First-principles data

compound; symmetry; case; functional; remark; result; lab value
(10-10)-oriented NiAs-type CrTe surface; -; 7.1 Å film; PBE; -; largest local spin magnetic moment μ_spin 3.718 μB; -
InSb; P3m1, #156; neutral In_Sb defect, 36-atom cell, In-rich; SevenNet-0 (machine-learned potential); -; defect formation enthalpy ΔHf 0.53 eV; -
GeSi4C4Sn; P3m1, #156; neutral Vac_C defect (site 3 of 4), 30-atom cell; GFN1-xTB (tight binding); -; density of states N(E) averaged over approximately EF ± 0.4 eV 0.180 states/eV per atom; -
MnCo2; P-3m1; (0001) surface, 17.9 Å film; PBEsol; doubtful; surface energy per unit area 2.56 J/m2; -
CsK3Ta2Cl12; P-4m2, #115; -; PET-OMat-S (machine-learned potential); -; "highest Γ-point phonon frequency of the simulation cell 327.5 cm^-1; energy relative to the composition-weighted average of Cs2TaCl6 and K2TaCl6 in their Fm-3m forms 3.155 meV atom⁻¹"; -
(11-20)-oriented InAlN2 surface; P3m1, #156; 8.3 Å film; PBE0@PBE; -; calculated band gap Eg 2.79 eV; Al0.5In0.5N (alloy, wurtzite, P63mc): optical gap = 2.56 eV (film, sputtered on sapphire, degenerate n-type 10^20-10^21 cm-3, Burstein-Moss shifted)
(111)-oriented Cu3Au-type MnNi3 surface; -; 8.1 Å film; PBE; -; WF 4.82 eV; -
Ga8PN7; Fm-3m, #225; -; PBE; -; cell volume per atom 10.8 Å³ per atom; -
(100)-oriented VMoNi4 surface; C2/m, #12; 8.4 Å film; PBE; -; WF 4.92 eV; -
I-Cu2WS4; I-42m; sheet, 2 layers; LDA; -; ionisation energy 5.87 eV; -
NaLuO2; I41/amd; (001) surface, 7.5 Å film; PW91; -; E_vac − E_CBM 1.58 eV; -
(11-20)-oriented Zn2STe surface; P3m1, #156; 6.1 Å film; PET-OMAD-S (machine-learned potential); -; surface energy per unit area 0.27 J/m2; -